First-principles data

1. Ag5Sb (Amm2): r²SCAN absorption cross section per unit volume of a small sphere in water from 400 to 700 nm 19 μm²/μm³, absorption cross section per unit volume of a small sphere in water from 700 to 1350 nm 3.3 μm²/μm³
2. ordered YSe0.75S0.25 (Cmmm): r²SCAN absorption cross section per unit volume of a small sphere in water from 400 to 700 nm 49 μm²/μm³, absorption cross section per unit volume of a small sphere in water from 700 to 1350 nm 5.9 μm²/μm³
3. Pd8Sb3 (R-3c): r²SCAN absorption cross section per unit volume of a small sphere in water from 400 to 700 nm 22 μm²/μm³, absorption cross section per unit volume of a small sphere in water from 700 to 1350 nm 4.9 μm²/μm³
4. BaAuSb (I41md): r2SCAN+rVV10 absorption cross section per unit volume of a small sphere in water from 400 to 700 nm 16 μm²/μm³, absorption cross section per unit volume of a small sphere in water from 700 to 1350 nm 2.3 μm²/μm³